* V5Sn in Cmmm, No. 65: PBEsol θD from elastic constants 439.8 K
* ZnCdGeSe4 in I-4, No. 82: PET-MAD-S 1.6 (machine-learned potential) θD from elastic constants 212.9 K